First-principles data

compound	symmetry	system	theory	result	measured
CoAg4Al3	R3m	no spin	PBEsol	D(E) averaged from about 0.4 eV below to about 0.4 eV above EF 0.466 states/eV per atom; E − E(FM start) 21.46 meV per Co atom	-
Pb2Sn2S3Te	Pmm2	-	r2SCAN	V/N 28.1 Å^3/atom	-
InAl4PSb4	R3m	-	sX-LDA	calculated band gap 0.00 eV	-
C10H10Br4N2Pt	C2/m	+1.5% shear strain between [001] and [010]	r2SCAN+D3(BJ)	energy difference ΔE with respect to the unstrained lattice 0.009 meV atom⁻¹; shear stress σs 0.029 GPa	-
hafnium diselenide	Pca21	-	RS-DDH	calculated band gap 1.23 eV	HfSe2 (P-3m1): band gap = 1.13 eV (n-type)
CaCdOS	P63mc	-	LDA	average electron effective mass 0.25 m₀	-
TiMo2Co	Imm2	spins up-up-down-down	LDA	magnetization M 0.00 Bohr magnetons per atom	-
InPbSb	R3m	-	PET-OMAD-S (machine-learned potential)	Voigt–Reuss–Hill shear modulus 13.73 GPa; Hill Young's modulus EH 36.52 GPa; elastic stiffness c11 47.92 GPa; elastic stiffness c12 28.43 GPa; elastic stiffness c13 29.83 GPa; elastic stiffness c33 50.71 GPa	-